DFT results

compound	symmetry	system	theory	remark	N↑ − N↓ in the atom's Voronoi cell [electrons]	s-orbital spin population in the atom's PAW sphere [electrons]	site-projected net spin of p character (PAW sphere) [electrons]	atomic d spin population ρ<sub>d</sub> (PAW sphere) [electrons]
diamond cubic Si	Fd-3m	interstitial Nb, charge +2, spin 3/2, about Td symmetry, nucleus: Nb with 10 Si at 2.49 to 2.79 Å, part of the defect and with the most spin	DFT-HSE06	sensitive to the k-mesh	1.305	0.010	0.011	1.101
4H-SiC	-	substitutional Mn on the Si site, 4H polytype, charge -1, spin 2, on the quasi-cubic site of Si, about Cs symmetry, nucleus: Si with 4 C at 1.87 to 1.90 Å, 3.05 Å from the atom with the most spin	DFT-HSE06	-	0.004	0.003	0.003	-0.001